Computed values

formula, symmetry, system, theory, remark, result
α-cristobalite SiO2(101) with 4.9 single silanols per nm², -, "reaction O-BCl2* + H2O → O-BCl(OH)* + HCl (co-reactant's ligand exchange; following O-H* + BCl3 → O-BCl2* + HCl; the grafted B is bonded to one O of the surface), 1.63 nm² cell", r²SCAN+rVV10, -, lower bound on the imaginary mode frequency at the first-order saddle point 222 cm^-1
"hydroxylated monoclinic HfO2(-111), with 2.3 terminal OH and 2.3 bridging OH per nm²", -, "band of the bend of CH bonded to two C (the 4th highest in wavenumber of 9 such; 2 modes per cell) at the reacting site after the step OH* + aniline → NHPh* + H2O, 1.3 nm² cell", r²SCAN+rVV10, such values missed their lab check in r2SCAN+rVV10; the product may have lower forms, harmonic vibrational frequency (intensity-weighted average) 1189 cm^-1
ZnInGaO4, R3m, Na on Zn's site, DFT-HSE06, a lower state may be missing; the host's gap may be too narrow; not checked against measurements, acceptor level (0/-) above Ev 0.66 eV; acceptor level (0/-) below Ec 2.40 eV
decomposition of surface-bound NH3 to surface-bound NH2 and H on Mo(110) with 6.2 coadsorbed Br atoms per nm², -, 1.12 nm² cell, optB88-vdW//rev-vdW-DF2, not checked against measurements, "surface reaction energy ΔE, each adsorbate in its own cell -0.55 eV"